Simulation summary

Ag1 Al1 Be1 Mg1 Te4 [Pc], (110) facet / r²SCAN / specific surface energy 0.26 J/m^2
Pd1 Se1 [P4$_2$/m] / r²SCAN / crystallographic density D$_x$ 7.68 g cm⁻³ / E$_{hull}$ (compound itself excluded from the hull) -22 meV atom⁻¹ / cohesive energy 3.70 eV/atom / D(E$_F$) 0.05 per eV per atom; vs experimental value: density 7.8 g/cm³
Br6 O1 Ti2 [Pa-3] / HSE06+D3 (remark: relaxed again to an a axis 12% shorter than its try's) / frequency of the highest-intensity Raman-active mode at the HSE06 level 79 cm-1 / HSE06 differential Raman cross section per unit volume of the most intense peak above 50 cm⁻¹ 569.0 10⁻⁹ per cm and steradian / sum of HSE06 scattering efficiencies of all Raman peaks above 50 cm⁻¹ excluding longitudinal optical phonons 1441.3 10⁻⁹ per cm and steradian / area of the most intense Raman band as a percentage of the total spectral area (HSE06) 39 % / maximum phonon frequency ω$_{max}$ at Γ (HSE06, no NAC) 839 cm-1
Ga1 N1 [P4$_2$/mnm] / r²SCAN / lattice thermal conductivity along the a axis at room temperature from the Boltzmann transport equation with r2SCAN 134.69 W/(m K) / κ$_{ph}$(300 K) parallel to b from the Peierls–Boltzmann equation at the r²SCAN level 134.69 W/(m K) / κ$_L$ along c at room temperature (r2SCAN-BTE) 183.46 W/(m K) / κ-weighted median phonon MFP (r2SCAN, BTE, 300 K) 702.5 nm / average lattice thermal conductivity κ$_L$ at room temperature without isotope scattering (Boltzmann transport equation, r2SCAN) 162.32 W/(m K) / relative weight of four-phonon processes in the scattering of heat-conducting phonons at room temperature (r2SCAN Boltzmann transport) 4.5 %; vs experimental value: Ga1 N1 (P63mc): thermal conductivity 2 W/(cm K) (single crystal, 1e+18 carriers per cm³, in the basal plane, 298 K, n-type, laser flash), thermal conductivity 2 W/(cm K) (single crystal, 1e+18 carriers per cm³, along c, 298 K, n-type, laser flash)
As1 Li6 Pd5 [P2/m] / r²SCAN / E$_f$ -0.49 eV/atom
B4 W1 Y1 [Pbam], (041) facet / r²SCAN+rVV10 / E$_{vac}$ − E$_F$ 4.14 eV
Co3 Ga4 Pt1 [P4/mmm] / r²SCAN / shear modulus μ 66 GPa / modulus of elasticity 176 GPa
In4 S3 [Pnnm] / r²SCAN / crystallographic density D$_x$ 5.05 g cm⁻³ / E$_{hull}$ (compound itself excluded from the hull) 17 meV atom⁻¹ / cohesive energy 3.23 eV/atom
C2 La1 [Immm], (110) facet / r²SCAN+rVV10 / specific surface energy 1.25 J/m^2
Al1 Ga3 N4 [I-42m] / HSE06 / calculated energy gap 3.63 eV; vs experimental value: Al0.25Ga0.75N (alloy, amorphous): optical gap 4.1 eV (film, from transmission cutoff near 300 nm, UV-visible transmission)
Hf1 O4 Sn2 [P4$_2$/mbc], temperature: 900, bands: hse06, carriers: holes, doping: 19 / r²SCAN's bands fitted to HSE06's (with spin-orbit coupling) / bandgap of the input band structure (HSE06 with SOC) 2.65 eV
Mg1 Pt1 Si6 [R-3] / r²SCAN / average volume per atom 16.8 A^3/atom
Cs3MnO3 [P21/c] / r²SCAN+U / B$_0$ 31 GPa
Zr3Ti5Re [P1], (010) surface / r²SCAN / specific surface energy 1.80 J/m^2
K2Ta2O5 [P42/mmc] / r²SCAN / average volume per atom 14.1 A^3/atom
Ga1 Si1 Te1 [R-3m] / optB86b-vdW / E$_f$ -0.18 eV/atom
Cu1 Na2 O4 Ti1 [P-1] / r²SCAN+U / shear modulus μ 64 GPa / modulus of elasticity 160 GPa
Ga8 O12 Se2 W1 [Pm] / HSE06 with spin-orbit coupling / HSE06 band gap including spin-orbit coupling 1.67 eV / HSE06 spin-splitting energy ΔE at the VBM 525 meV / CB-edge spin splitting Δ$_c$ from HSE06 220 meV / HSE06 VBM valley splitting 525 meV / offset of the smallest direct gap above the band gap from the HSE06 hybrid functional with spin-orbit interaction 0.04 eV
Gd1 Na1 O6 Ti2 [Cmcm] / r²SCAN / crystallographic density D$_x$ 5.57 g cm⁻³ / E$_{hull}$ (compound itself excluded from the hull) 32 meV atom⁻¹ / cohesive energy 6.44 eV/atom
VWRu4CuGe [P4/mmm] / r²SCAN / shear modulus μ 112 GPa / modulus of elasticity 296 GPa
Al1 Ga1 Te3 [Cmc2$_1$], gap: HSE06, wavelength: 589, thickness: 500 / an independent-particle absorption spectrum (r²SCAN, shifted to HSE06's gap) / calculated optical absorption edge minus bandgap 1.05 eV / RI at 589 nm 3.30 / optical anisotropy Δn (589 nm) 0.457
Pb1 Se4 Sn1 [P4$_1$22] / r²SCAN / E$_f$ -0.26 eV/atom
P4 Th3 [I-43d] / HSE06 / E$_f$ -1.64 eV/atom; vs experimental value: formation enthalpy -273 kcal/mol (single crystal, 298 K)
CdZnI4 [P-43n], temperature: 300 / Boltzmann equation in r²SCAN / orientation-averaged phonon thermal conductivity at room temperature from r²SCAN Boltzmann transport calculations 0.20 W/(m K) / lowest directional κ$_L$ at room temperature (r2SCAN, phonon BTE) 0.20 W/(m K) / ratio of κ$_L$ in the most conductive direction to that in the least conductive at room temperature (Boltzmann transport, r²SCAN) 1.00 / mean relative phonon linewidth at room temperature (r2SCAN) 5.1 % / relative coherence contribution to the lattice thermal conductivity at room temperature (r2SCAN) 36 %
Pd5 Zn2 [I4/mmm], (107) facet / LDA / E$_{vac}$ − E$_F$ 5.31 eV
MgBeSiO4 [Cmcm] / r²SCAN (remark: without LO-TO splitting) / highest phonon wavenumber at q = 0 (without LO–TO splitting) 965 cm-1
Ba1 O3 Pt1 [P6$_3$cm], temperature: 300 / r²SCAN / κ$_L$ along c at room temperature (r2SCAN-BTE) 22.50 W/(m K)
Li2MgGa [P-43m] / r²SCAN / average volume per atom 16.9 A^3/atom
As12 O20 Si1 [I-4] / HSE06 / calculated minimum direct band gap 4.97 eV / crystallographic density D$_x$ 3.33 g cm⁻³ / E$_{hull}$ (compound itself excluded from the hull) 32 meV atom⁻¹
anti-NiAs-type RhB / r²SCAN / crystallographic density D$_x$ 9.35 g cm⁻³ / E$_{hull}$ (compound itself excluded from the hull) -64 meV atom⁻¹ / cohesive energy 6.25 eV/atom / D(E$_F$) 0.13 per eV per atom
Al3 Cu9 Ge1 [P6$_3$/m] / r²SCAN / net magnetic moment μ 0.00 μB/atom
Ge13 Se3 [Cmcm], temperature: 300 / Boltzmann equation in r²SCAN / mean relative phonon linewidth at room temperature (r2SCAN) 0.7 % / ratio of coherence conductivity κ$_c$ to total lattice thermal conductivity κ$_L$ at room temperature (BTE with the r2SCAN functional) 4.08 %